crystal; space group; system; functional; result
tetragonal Cr2B; -; -; r2SCAN; electronic DOS in a window of about ±0.4 eV centered on the Fermi energy 0.747 states/eV per atom
ordered Hg0.5Zn0.25Cd0.25S; Cm; (1,1) superlattice; PBEsol; mh* (harmonic average over directions) 0.131 m_e